{"formula": "trigonal ZrSn₂Se₄Te₂", "sg": "P3m1, trigonal", "xc": "r2SCAN+rVV10+SOC", "density of states within about 0.2 eV of the Fermi level [states/eV per atom]": 0.140}
{"formula": "trigonal TiCuB", "sg": "P3̄m1, trigonal", "xc": "mBEEF", "density of states within about 0.2 eV of the Fermi level [states/eV per atom]": 0.429}
{"formula": "orthorhombic Ru₂PtNi", "sg": "Cmmm, orthorhombic", "case": "+0.8% (100) biaxial strain", "xc": "r2SCAN", "density of states within about 0.2 eV of the Fermi level [states/eV per atom]": 1.412, "mean Fermi velocity [10⁵ m/s]": 3.740, "Drude plasma energy (mean over directions) [eV]": 7.587, "resistivity times mean free path, ρλ (mean over directions) [10⁻¹⁶ Ω m²]": 4.240, "energy relative to the unstrained cell [meV/atom]": 2.357, "mean in-plane stress, positive in tension [GPa]": 3.410}
{"formula": "rhombohedral Ta₂Mo₃", "sg": "R3̄m, rhombohedral", "case": "in the V₂Mo₃ lattice", "xc": "HSE06", "density of states within about 0.2 eV of the Fermi level [states/eV per atom]": 0.368}